r2SCAN + a Boltzmann size-effect model predicts that L12 PtCu3 ((001) single crystal, in-plane transport perpendicular to [100], fully diffuse surface scattering (p = 0)) (remark: not checked against measurements; its bulk resistivity comes from a calculation that missed its lab check) has a thin-film resistivity at 295 K (5 nm thick) of 9.15 μΩ cm, a thin-film resistivity at 295 K (10 nm thick) of 6.49 μΩ cm and a thin-film resistivity at 295 K (20 nm thick) of 4.92 μΩ cm.

PBE0-D3(BJ)//ωB97X-D3(BJ) gives gaseous RhFCl (name: chlorofluororhodium) (remark: the doublet is spin-contaminated, so the true gap may differ much) an electronic energy of the doublet relative to the quartet of 0.37 eV.

transition-state theory on r2SCAN+rVV10 with PBEsol's prefactor gives an adsorbed Ir monomer at a type-B step (triangular microfacet) on Ru(0001) (remark: this method missed its lab check on barriers; the program warned about an electronic state; the slab's magnetism may be an artefact) a rate per path of hopping on the terrace (25 °C) of 170 s⁻¹, a rate per path of hopping on the terrace (100 °C) of 19000 s⁻¹, a rate per path of hopping on the terrace (250 °C) of 4.2e+06 s⁻¹ and a rate per path of hopping on the terrace (400 °C) of 8.3e+07 s⁻¹.

LAK on r2SCAN geometries predicts that a Ga atom (neighbours O at 1.87, 1.89, 1.91, 1.93 and 2.00 Å; nearest metal Ga at 2.84 Å; 2.24 Å from the defect) at an O vacancy (charge +2; the missing O was bonded to 1 In and 2 Ga; nearest metals In at 2.2 Å, Ga at 2.2 Å, Ga at 2.3 Å, In at 3.4 Å and Zn at 3.4 Å) in amorphous 2:3:1 indium-gallium-zinc oxide (remark: such values missed their lab check; a learned potential made the glass) has a quadrupole coupling C_Q of ⁷¹Ga of 17.9 MHz and a field-gradient asymmetry η of 0.35.

HISS gives a Cd atom occupying a Si lattice site in 4H-SiC (at the h site of Si, total magnetic moment 2 μ_B for q = 0 and 1 μ_B for q = -1) (remark: such values missed their lab check) an emission width at 0 K (electron capture at charge 0) of 0.41 eV and an emission width at 0 K (hole capture at charge -1) of 0.34 eV.

r2SCAN on r2SCAN+rVV10 geometries gives a surface Ru atom (bonded to 6 Al and 4 Ru, and to C and O of the adsorbate; 0.1 Å above the adsorbate-free surface's top heavy atom; one of 3 alike) beside intact adsorbed dicobalt hexacarbonyl tert-butylacetylene on bare RuAl(110) (coverage 1.00 per nm²) (remark: at best metastable, as a reacted form is lower) a Bader charge of Ru (ground state) of -1.39 e and a Bader charge of Ru (with the core hole, counting its charge) of -1.29 e.

transition-state theory on r2SCAN+rVV10 gives the reaction MoO2Br2 → MoO2Br* + Br* at a full inhibitor layer of acetylacetone (enol) (bound by Hacac → C5H7O2* + ½ H2; 3.3 per nm²) on bare Mo(110) (1.54 nm² cell, gas at 10 Pa) (remark: not checked against measurements; from a constrained structure, not a true saddle; the adsorbed precursor is ionized, so this holds only at about one per cell; the inhibitors move aside, over an unknown barrier; the top may be a constrained point on the way into the layer; with estimated vibrations) a log10 of the net rate per site in s⁻¹, ignoring competing reactions (250 °C) of -12.2, a log10 of the net rate per site in s⁻¹, ignoring competing reactions (400 °C) of -9.8 and a log10 of the net rate per site in s⁻¹, ignoring competing reactions (550 °C) of -8.1.

rev-vdW-DF2//r2SCAN+rVV10 gives the reaction Hf* + 4 F* + 4 Sn(acac)2(g) → Hf(acac)4(g) + 4 SnF(acac)(g) at the added Hf atom (originally bonded to 6 F) on HfF4(100) with a single extra HfF4 formula unit (1.52 nm² slab cell) (remark: r2SCAN+rVV10 missed its lab check on which materials etch) an overall reaction energy per atom removed of 0.69 eV.

r2SCAN ΔSCF on r2SCAN+rVV10 geometries predicts that a Si atom (bonded to N and 3 C) of intact adsorbed SiMe3(NMe2) on clean (0001) face of Al2O3 in the alpha phase (surface concentration Γ = 0.73 nm⁻²) (remark: not checked against measurements) has a core-level Si 2p3/2 binding-energy shift (relative to Si bonded to N and 3 C in gaseous SiMe3(NMe2)) of 0.35 eV, an initial-state part of the Si 2p3/2 shift (relative to Si bonded to N and 3 C in gaseous SiMe3(NMe2)) of 1.14 eV and a final-state (screening) part of the Si 2p3/2 shift (relative to Si bonded to N and 3 C in gaseous SiMe3(NMe2)) of -0.79 eV.

HSE06 on r2SCAN geometries predicts that a Zn atom (bonded to 4 O; 3.69 Å from the defect) at an O vacancy (charge +2; the missing O was bonded to 1 In, 2 Ga and 1 Zn; nearest metals Zn at 2.3 Å, In at 2.6 Å, Ga at 2.8 Å, Ga at 2.9 Å and Ga at 3.1 Å) in amorphous 1:3:6 indium-gallium-zinc oxide (remark: such values missed their lab check; a learned potential made the glass) has a quadrupole coupling C_Q of ⁶⁷Zn of 12.3 MHz.

rev-vdW-DF2 gives NH2N on N-terminated ε-TaN(10-11) a shortest bond from adsorbate N to surface Ta of 2.07 Å, a N-N bond length within the adsorbate of 1.44 Å and a longest N-H bond length within the adsorbate of 1.03 Å.

r2SCAN+rVV10 predicts that SiBr4 on clean NiAl(110) (adsorbed as the whole molecule, 1.08 per square nanometre) (remark: at best metastable, as a reacted form is lower in r2SCAN+rVV10) has a shortest nonbonded distance from adsorbate Br to surface Al of 3.70 Å and a largest change in Br-Si bond length on adsorption of 0.006 Å.

r2SCAN+rVV10 gives InCl3 on O-precovered Ir(111) (quarter monolayer, fcc hollows, 2×2 periodicity) (adsorbed as the whole molecule, 0.98 per square nanometre) (remark: partly dissociated, with a bond stretched by over 18%) a deformation energy of the surface of 0.20 eV, a deformation energy of the adsorbate of 2.46 eV, an interaction energy of the deformed adsorbate and surface of -5.54 eV, a nonlocal dispersion term of the adsorption energy of -0.72 eV, a zero-point energy change on adsorption of 0.02 eV and a highest harmonic wavenumber of the adsorbate of 383 cm-1.

transition-state theory on optB88-vdW//r2SCAN+rVV10 predicts that the reaction tBuCOOH → O2CtBu* + H* (by O-H scission, opening one of the surface's Si-N bonds; tBuCOOH = pivalic acid) on amorphous Si3N4 with 4.3 NH2 and 4.3 NH per nm² (1.16 nm² cell, gas at 10 Pa) (remark: r2SCAN+rVV10 missed its lab check on sticking probabilities; its edge-sharing tetrahedra may be unusually reactive; one patch of a glass that a learned potential made; the slab has a lower form) has a Arrhenius activation energy of the reaction from the adsorbed state (250 °C) of 0.48 eV, a log10 of the rate constant of the reaction from the adsorbed state in s⁻¹ (250 °C) of 7.7, a log10 of the reverse rate constant in s⁻¹ (250 °C) of 4.7 and a log10 of the forward rate per site in s⁻¹, ignoring the reverse reaction (250 °C) of 4.1.

PBEsol predicts that tetragonal P42/nmc Hf0.5Zr0.5O2 with Sr substituting 3.12% of the cation sites and charge-compensating vacancies on 1.56% of the O sites (Zr16Hf15SrO63 SQS supercell, one configuration, matched to the polar phase's (111) plane at -2% biaxial strain, own lowest-energy orientation) (remark: the same calculation in r2SCAN+rVV10 missed its lab check; the tetragonal cell is distorted, and is tetragonal only on average) has a mean static permittivity (at fixed strain) of 29.9, a static permittivity normal to the film (at fixed strain, with its fourfold axis at about 55° to the film's normal) of 31.1, a lowest principal static permittivity (at fixed strain) of 25.1, a middle principal static permittivity (at fixed strain) of 31.4 and a highest principal static permittivity (at fixed strain) of 33.3.

RPBE gives a single Mo adatom on Pt(111) covered by one pseudomorphic Ag layer (remark: not checked against measurements; the added element's arrangement is assumed) a hopping diffusion barrier in the easiest direction of 0.026 eV.

r2SCAN molecular dynamics predicts that the recoil ejection of Cl from the surface of H-passivated Si(100)-2×1 (one H on every dimer atom) after an uptake of 3.4 HCl/nm² (Cl knocked outward at 0° to the surface normal, no atom higher, 1 Cl-Si bond to the substrate, 1.18 nm² supercell at 0 K) (remark: not checked against measurements) has an outward kinetic energy left to the Cl3Si once it has escaped (estimated after a recoil of 4.685 eV) of 0.04 eV, an outward kinetic energy left to the Cl3Si once it has escaped (estimated after a recoil of 5.323 eV) of 0.41 eV, an outward kinetic energy left to the Cl3Si once it has escaped (estimated after a recoil of 6.193 eV) of 0.48 eV and an outward kinetic energy left to the Cl3Si once it has escaped (estimated after a recoil of 6.534 eV) of 0.41 eV.

PBEsol on r2SCAN+rVV10 geometries gives perovskite-type SrTiO3 in which hafnium replaces 1 of the titanium atoms in 4 formula units ((001) film, 0% epitaxial strain, P1 structure, pseudocubic cell with a ≤ b) (remark: this method missed its lab check; for one orientation of the dopants) an optical permittivity along a of 5.55, an optical permittivity along b of 5.56 and an optical permittivity along c of 5.49.

r2SCAN+rVV10 gives one NH3 molecule in low-density non-crystalline SiO2 (static geometry at the minimum-energy site of one simulation cell, centre 2.39 Å from the closest atom of the guest-free glass, closest contact N···Si = 1.98 Å) (remark: the glass is a bond-switching model) a Bader charge of the molecule of 0.07 e, a longest bond length in the molecule of 1.022 Å, a largest displacement of an atom of the glass of 0.34 Å and a strain energy of the glass of 1.12 eV.

B2GP-PLYP-D3(BJ)//ωB97X-D3(BJ) gives gaseous Se(NMe2) (name: (dimethylamido)selenium) (remark: not checked against measurements) a vertical ionization energy of 7.63 eV, an adiabatic ionization energy of 7.64 eV, a vertical electron affinity of 0.78 eV, an adiabatic electron affinity of 1.36 eV and an anion vertical detachment energy of 1.69 eV.

RPBE//r2SCAN+rVV10 predicts that the initially clean α-MoO3(010) surface with 5.4 O atoms per nm² each replaced by 2 F (1.29 nm² slab cell) (remark: a rebuilt layer, which a real surface needn't reach; the slab may be too thin) has a shift of the vacuum level from the unmodified surface (against the potential deep in the slab) of 0.05 eV.

DD-PBE0 predicts that the O-site Cl dopant in a-InGaZnO4 (host O site (original neighbors: Ga 1.86 Å, Zn 1.97 Å, In 2.21 Å), Fermi level: CBM, references: 1/2 Cl2, 1/2 O2) (remark: a learned potential made the glass; not checked against measurements; one site in one model) has a formation energy (charge +1) of 2.60 eV.

CCSD(T)//ωB97X-D3(BJ) predicts that gaseous BH2 (name: boron dihydride) has an adiabatic ionization energy of 8.21 eV.

scalar-relativistic LDA predicts that a pair of neutral O and F atoms in vacuum (lowest state found, referenced to the free atoms) (remark: not checked against measurements) has an interaction energy (0.3 Å apart) of 765.7 eV, an interaction energy (0.35 Å apart) of 530.6 eV, an interaction energy (0.4 Å apart) of 370.8 eV, an interaction energy (0.45 Å apart) of 260.9 eV, an interaction energy (0.5 Å apart) of 183.9 eV and an interaction energy (0.6 Å apart) of 91.98 eV.